monoclinic Al6N5P (Cm, monoclinic) by DFT (PBEsol) (remark: doubtful) → hole effective mass (harmonic mean over directions) 0.374 m0
WSeTe, sheet by GLLB-SC → hole effective mass (harmonic mean over directions) 0.441 m0